Calculated properties

P-3m1 ZrSe2(0001) on P63/mmc MoS2(0001) by r2SCAN+rVV10 -> work of separation 0.300 J/m², shortest distance across 3.41 Å, interface dipole 0.0697 eV
cubic CuI(110)/MoSe₂(0001) heterojunction, coincidence cell 2 by r2SCAN+rVV10 with HSE06 band edges -> valence offset (film less substrate) -0.198 eV, conduction offset (film less substrate) 0.956 eV
Ba₂ZrS₄(001)/AlInAs₂(112) [zincblende (110)] heterojunction by r2SCAN+rVV10 with HSE06 band edges -> valence offset (film less substrate) -1.04 eV, conduction offset (film less substrate) -1.07 eV
Fm-3m Al(100) on I4/mmm K2HgO2(110) by r2SCAN+rVV10 with HSE06 band edges (remark: this method failed a lab check: a barrier's change between two metals on one substrate) -> electron barrier 1.03 eV, hole barrier 2.26 eV
t-ZrO₂(100)/Lu₂O₃(110) interface by r2SCAN+rVV10 -> work of separation 3.37 J/m², shortest distance across 2.09 Å, interface dipole 0.563 eV
AuAl₂(111)/1L-PtS₂ contact by r2SCAN+rVV10 (remark: the sheet didn't stay whole) -> unrelaxed work of separation 1.11 J/m², spacing 2.19 Å, work function of the contact 4.52 eV, change of vacuum level on adding the sheet 0.684 eV
I-42m Cu2CdGeSe4(001) on Fd-3m Ge(110), fit 2 by r2SCAN+rVV10 -> work of separation 0.583 J/m², shortest distance across 2.47 Å, interface dipole -0.406 eV
4H-SiC channel with an a-Be₀.₉In₀.₁O₁.₀₅ dielectric by dielectric-dependent PBE0 (remark: a learned potential made the glass) -> theoretical insulator gap 6.21 eV
a-HfO₂ with a SrTa overlayer by r2SCAN (remark: a learned potential made the glass) -> work function of the parted electrode 2.66 eV, unrelaxed work of separation 2.54 J/m²
Ga₂AsP(001) [zincblende (100)]/Cs₂S₃(010) interface by r2SCAN+rVV10 -> work of separation 0.566 J/m², shortest distance across 2.36 Å, interface dipole 2.37 eV
Na(100)/TiAlN₂(110) [rock salt (100)] interface, coincidence cell 4 by r2SCAN+rVV10 -> work of separation 0.395 J/m², shortest distance across 2.53 Å, contact potential 0.177 eV
BeTe(110)/MgS(100) heterojunction by r2SCAN+rVV10 with HSE06 band edges -> valence offset (film less substrate) 1.37 eV, conduction offset (film less substrate) -0.0772 eV
anti-rutile dititanium nitride, partner: Ni(111), face: (1 0 0) by a learned potential, on a structure that it relaxed and DFT didn't -> work of adhesion to Ni(111) by a learned potential, on a structure that it relaxed and DFT didn't 3.48 J/m²
film of Al(100) on Bi₁₂SiO₂₀(110), coincidence cell 2 by r2SCAN+rVV10 with HSE06 band edges (remark: this method failed a lab check: a barrier's change between two metals on one substrate) -> electron barrier 0.955 eV, hole barrier 2.41 eV
SrS(100)/SnO₂(100) interface by r2SCAN+rVV10 -> work of separation 0.554 J/m², shortest distance across 2.52 Å, interface dipole -1.67 eV
TaO₂(100)/MgAl₂O₄(111) interface by r2SCAN+rVV10 -> shortest distance across 1.78 Å, interface dipole 2.33 eV
Pt(111)/Zr(0001) interface by r2SCAN+rVV10 -> work of separation 5.83 J/m², shortest distance across 2.53 Å, contact potential 1.45 eV
4H-SiC channel with an a-NbTaO₅ dielectric by r2SCAN with hybrid band edges (remark: a learned potential made the glass) -> hole barrier 1.90 eV
CeO₂(111)/CaF₂(111) interface by r2SCAN+rVV10 -> work of separation 1.43 J/m², shortest distance across 2.41 Å, interface dipole 0.0622 eV
MoSeS/InSe van der Waals heterostructure by HSE06 with r2SCAN's spin-orbit shift -> theoretical lower sheet's gap 2.39 eV, theoretical upper sheet's gap 1.94 eV
Fm-3m Au(100) on P4/nmm PrOI(001) by r2SCAN+rVV10 (remark: this method failed a lab check: work of separation) -> work of separation 0.437 J/m²
film of Pd(110) on BiO₂(100) by r2SCAN+rVV10 with HSE06 band edges (remark: this method failed a lab check: a barrier's change between two metals on one substrate) -> electron barrier 0.141 eV, hole barrier 2.17 eV
P63/mmc MoTe2(0001) on P63mc CdS(10-10) by r2SCAN+rVV10 -> work of separation 0.282 J/m², shortest distance across 3.35 Å, interface dipole -0.496 eV
InNbO₃ (space group Fd3̄m) by r2SCAN -> volume 14.8 Å³/atom
Cu₃TaS₄(110)/CdTe(110) heterojunction by r2SCAN+rVV10 with HSE06 band edges -> valence offset (film less substrate) -0.328 eV, conduction offset (film less substrate) 1.23 eV
WSe₂/SnSe₂ van der Waals heterostructure by r2SCAN+rVV10 with HSE06 band edges (remark: this method failed a lab check: barrier for holes) -> hole barrier from the lower sheet into the upper -1.22 eV
Lu₂Ti₂O₇(100)/zinc-blende BN(100) interface by r2SCAN+rVV10 -> work of separation 3.16 J/m², shortest distance across 1.44 Å
YZr₄N₄ (space group C2/m) by r2SCAN -> volume 14.0 Å³/atom
Na₂HgO₂(001)/triclinic HfZrO₄(101) [baddeleyite (-101)] interface, coincidence cell 3 by r2SCAN+rVV10 -> work of separation 1.10 J/m², shortest distance across 2.06 Å, interface dipole -3.24 eV
film of Mo₅Si₃(110) on Te(101̄0) by r2SCAN+rVV10 with HSE06 band edges (remark: this method failed a lab check: a barrier's change between two metals on one substrate) -> electron barrier 0.273 eV, hole barrier 0.139 eV
P42/mnm MgH2(110) on P63/mmc MoTe2(0001), fit 2 by r2SCAN+rVV10 -> work of separation 0.271 J/m², shortest distance across 2.97 Å, interface dipole 0.0176 eV
NaI(110)/AgInS₂(101) heterojunction by r2SCAN+rVV10 with HSE06 band edges -> valence offset (film less substrate) -0.892 eV, conduction offset (film less substrate) 2.12 eV